Calculated properties

formula	functional	remark	d(ad–Mn), shortest, most stable site [Å]	Δz from the clean surface's topmost atom, at the most stable binding site [Å]	Bader charge in the most favourable adsorption site [e]	magnitude of the adatom's Hirshfeld magnetic moment (spin only) at the lowest-energy site [μB]
isolated Mo adatom on Cu(100) whose top layer contains Mn at a fraction of 1/4	DFT-PBEsol	functionals disagree on its spin; the added element's arrangement is assumed	1.94	1.37	0.29	1.00